We ran PBEsol ΔSCF on r2SCAN+rVV10 geometries on a Hf atom (bonded to 4 Cl, and to 2 O of the surface) of intact adsorbed HfCl4 on a-InGaZnO4 functionalized with OH at 6.9 groups/nm² (coverage 0.86 per nm²) (remark: not checked against measurements; one small patch, and a learned potential made the glass; the surface is metastable, as it has a lower form; a bond of the surface opens; less sure for a transition metal in a compound) and found that its Hf 4f7/2 BE shift from Hf with 4 bonded Cl neighbors in HfCl4 vapor is -3.04 eV.